{"compound": "pristine (110) facet of InP", "system": "reaction InCl(g) → InCl* (adsorption of a growth species), cell area 1.47 nm²", "method": "r2SCAN+rVV10", "change in the cell's outward dipole (with the molecule adsorbed, from the slab before adsorption) [e Å]": 0.04}